First-principles data

r²SCAN run on diamond-cubic Ge, zirconium at a substitutional site (ZrGe) finished: shortest Zr–Ge separation, defect charge 0 = 2.56 Å, Zr displacement from the ideal lattice site, charge state 0 = 1.16 Å